Calculated properties

compound; system; method; remark; reaction energy without zero-point or thermal corrections [eV]; Gibbs free energy of reaction at 200 °C and 1 bar partial pressure of each gas [eV]; Gibbs free energy of reaction at 300 °C and 1 bar partial pressure of each gas [eV]; Gibbs free energy of reaction at 400 °C and 1 bar partial pressure of each gas [eV]
reaction Mo(CH2CHCHCH2)3(g) + 16/3 O3(g) → Mo(s) + CH2CHCHCH2(g) + 8 CO2(g) + 6 H2(g); -; optB88-vdW//rev-vdW-DF2; this method missed its lab check, putting depositions too far uphill; -39.54; -45.88; -47.02; -48.17
reaction Ru(tmm)(CO)3(g) + 11/2 O2(g) → Ru(s) + 7 CO2(g) + 3 H2(g); tmm: trimethylenemethane; r2SCAN+rVV10//rev-vdW-DF2; this method missed its lab check, putting depositions too far uphill; -22.59; -24.65; -25.00; -25.37